| crystal | case | method | remark | result |
|---|---|---|---|---|
| H-covered InN(000-1) | reaction SiH2(g) + H* → SiH3* (insertion in a surface bond) at a surface N atom, H on three top atoms in four, 1.30 nm² cell | r2SCAN+rVV10 | - | Bader partial charge of the reacting nitrogen atom at the transition state -1.60 e; Bader partial charge of the reacting hydrogen atom at the transition state -0.04 e; Bader partial charge of the reacting silicon atom at the transition state 1.88 e |
| otherwise uncovered (10-10) surface of AlN | reaction Al(CH3)3(g) + NH2* → NH(Al(CH3)2)* + CH4(g) (exchange with a surface group; the two bonds swap partners) at a surface Al atom, neighbouring N atom carrying H, lateral cell area 1.23 nm² | r2SCAN+rVV10 | - | Bader partial charge of the reacting nitrogen atom at the transition state -1.83 e; Bader partial charge of the reacting hydrogen atom at the transition state 0.33 e; Bader partial charge of the reacting aluminum atom at the transition state 2.43 e; Bader partial charge of the reacting carbon atom at the transition state -0.54 e |
| β-Si3N4(0001) slab with 6.0 NH2 and 6.0 NH surface sites per nm² | reaction N-H* + Nb(OEt)5 → N-Nb(OEt)4* + EtOH (first ligand exchange), 1.50 nm² supercell | r2SCAN+rVV10 | charges from the smooth valence density | AIM charge of the reacting N atom in the transition structure -1.76 e; AIM charge of the reacting H atom in the transition structure 0.57 e; AIM charge of the reacting Nb atom in the transition structure 2.80 e; AIM charge of the reacting O atom in the transition structure -1.21 e |